crystal; space group; case; experiment; method; remark; average electron effective mass [m_0]
monoclinic Mo4S5Se3; Cm; (100)-plane biaxial strain: -1.2%; -; PBE+D3(BJ); doubtful; 0.51
Ba4Zr3SnO12; P4/mmm; +2% biaxial strain in the (001) plane, other dimensions held; -; DFT (r2SCAN); -; 0.60
cubic perovskite cesium magnesium fluoride; -; -; -; DFT-LDA; -; 0.43
α-Ga4GeO8; -; +6.75% [010]/[001] shear strain; -; DFT (PBEsol); -; 0.26
LaYLu2O6; Pm; +2% uniaxial strain along [100], other dimensions held; -; revTPSS; -; 0.52
rhombohedral perovskite BiAlO3; -; -; -; r²SCAN+D4; -; 0.38
chalcopyrite magnesium germanium phosphide; -; -; -; DFT (PBEsol); -; 0.35
trigonal Mo2S3Se; P3m1; +3.6% strain along the [1-100] axis, no transverse cell relaxation; -; GFN1-xTB (tight binding); doubtful: it relaxed to a cell whose proportions differ from the given one's by over 8%; 0.80
zinc blende ZnS; F-43m; uniaxially strained by +0.8% along [001]; unstrained ZnS (zincblende, F-43m): electron mass 0.34 m_e (average mass at zone centre); DFT (PBEsol); -; 0.17
InTe; -; sheet, +1% biaxial strain in its plane; -; DFT (PBEsol); -; 0.14
MoSSe; P3m1; +0.75% biaxial strain in the (0001) plane; -; DFT-LDA; -; 0.60
Ge5Si9; C2; +1.6% biaxial strain in the (001) plane, other dimensions held; -; DFT (PBE); -; 0.28
monoclinic Cd2VAsO7; C2/m; C2/m chemical order, 100% hetero-pairs; -; DFT (PBE); -; 1.91
monoclinic HfZr2TiO8; P2; +0.75% [010]/[001] shear strain; -; GLLB-SC; -; 1.25
W2Se3S; -; sheet; -; optB88-vdW; -; 0.37
trigonal GeSc4Te7; P-3m1; (0001)-plane biaxial strain: +1.6%, cell clamped out of plane; -; DFT (PBE); -; 0.67
LiGeNbO5; Pnma; -1.5% uniaxial strain along [100]; -; DFT (PBE); doubtful; 1.79
tetragonal PbTiO3; P4mm; -1% biaxial strain in the (110) plane; -; DFT (PBEsol); doubtful; 0.80
tetragonal GeWO5; I4mm; -; -; DFT (r2SCAN); doubtful; 1.13
monoclinic Al3P2As; Cc; -; -; optB86b-vdW; doubtful; 0.32
trigonal GaYBN3; P3m1; -; -; DFT (r2SCAN); -; 0.23
rhombohedral Zn2HfSnO6; R3; (10-10)-plane biaxial strain: +1.6%, cell clamped out of plane; -; DFT (PBE); -; 0.28
rhombohedral Mg3InAlO6; R3m; -; -; DFT (PBEsol); -; 0.33
rhombohedral zinc metastannate; R3c; (0001)-plane biaxial strain: -2.4%; -; rev-vdW-DF2; -; 0.17